At the LC-ωPBE level, the •Si≡C3 defect near the Al2O3/4H-SiC(0001) interface (0.8 Å into the 4H-SiC from interface 1, the Si face, (0001), of 4H-SiC against Al2O3, total charge 0, reaction: Si• + H2O → Si-OH + H) (remark: one path at one site in one model; an end point may not be fully relaxed; the path dips below its end; not checked against measurements) shows a final-state energy relative to the isolated neutral dangling bond and gas-phase H2O of -0.50 eV.
According to r2SCAN, a dangling bond on an As atom back-bonded to one As, one Ga and one In, near the interface between Al2O3 and In0.5Ga0.5As(001) terminated by As (1.4 Å into the In0.5Ga0.5As from interface 2, the lower As-terminated (001) face of In0.5Ga0.5As against Al2O3, total charge 0, reaction: among the atoms of As• + H2O, a step that breaks O-H and forms As-H) (remark: one path at one site in one model; not checked against measurements) has a final-state energy relative to the isolated neutral dangling bond and gas-phase H2O of -1.06 eV.
At the LC-ωPBE level, a Ga dangling bond with two As and one O back-bond near the Al2O3/Ga-terminated GaAs(001) interface (0.5 Å into the GaAs from interface 2, the lower cation-terminated (001) face of GaAs against Al2O3, total charge 0, reaction: Ga• + H2O → Ga-OH + H) (remark: one path at one site in one model; the released atom ends up bonded, not free; the products have a lower arrangement; not checked against measurements) shows a final-state energy relative to the isolated neutral dangling bond and gas-phase H2O of -0.32 eV.
At the HISS level, a near-interface Ge dangling bond with three Ge back-bonds at GeO2/Ge(001) (1.5 Å into the Ge from interface 2, total charge 0, reaction: Ge• + H2O → Ge-OH + H) (remark: one path at one site in one model; the released atom ends up bonded, not free; an end point may not be fully relaxed; the path dips below its end; not checked against measurements) shows a final-state energy relative to the isolated neutral dangling bond and gas-phase H2O of 1.17 eV.
At the LC-ωPBE level, a Si dangling bond (backed by two Si and one O) near the interface of SiO2 on Si(001) (model 3) (0.7 Å into the Si from interface 2, total charge 0, reaction: Si• + H2O → Si-OH + H) (remark: one path at one site in one model; the released atom ends up bonded, not free; an end point may not be fully relaxed; the path dips below its end; not checked against measurements) shows a final-state energy relative to the isolated neutral dangling bond and gas-phase H2O of 0.28 eV.
At the HISS level, a Si dangling bond (backed by two O and one Ge) near the interface of SiO2 on Ge(001) (1.1 Å into the amorphous SiO2 from interface 2, total charge 0, reaction: Si• + H2O → Si-OH + H) (remark: one path at one site in one model; the bonds that change differ from those named; the released atom ends up bonded, not free; an end point may not be fully relaxed; the path dips below its end; not checked against measurements) shows a final-state energy relative to the isolated neutral dangling bond and gas-phase H2O of -0.61 eV.
At the RPBE level, threefold-coordinated Si atom bonded to two N and one O, close to the Si4O5N2/Si(001) interface (1.9 Å into the amorphous Si4O5N2 from interface 1, total charge 0, reaction: Si• + H2O → Si-OH + H) (remark: one path at one site in one model; an end point may not be fully relaxed; not checked against measurements) shows a final-state energy relative to the isolated neutral dangling bond and gas-phase H2O of 0.26 eV.